Computed values

When orthorhombic MgCoGa in Pnma is calculated with DFT (r2SCAN), the ferromagnetic stabilization energy relative to the lowest competing magnetic order is -72 meV per magnetic atom.
When Li2AgF6 in C2/m is calculated with DFT (r2SCAN), the largest atom-resolved magnetic moment is 0.40 μB, the magnetization is 0.00 T and the ferromagnetic stabilization energy relative to the lowest competing magnetic order is -10 meV per magnetic atom.
We ran r2SCAN+U on Li2CoCl4 in Cmmm and found that its atomic volume is 19.1 Å³ per atom.
We ran DFT (r2SCAN) on rhombohedral Mn6RuOs in R-3m and found that its G-modulus is 49 GPa and its modulus of elasticity is 132 GPa.